Calculated properties

AsCaO$_6$Sb [P312, no. 149] / r²SCAN / formation energy: -1.99 eV per atom